DFT results

| compound | theory | remark | total dielectric constant (electronic + ionic) |
|---|---|---|---|
| Si0.71Ca0.19B0.1O0.38N0.92 glass | r²SCAN | a learned potential made the glass | 9.051 |
| amorphous Al65Si22B13 oxynitride with 5% N | r²SCAN | a learned potential made the glass | 6.738 |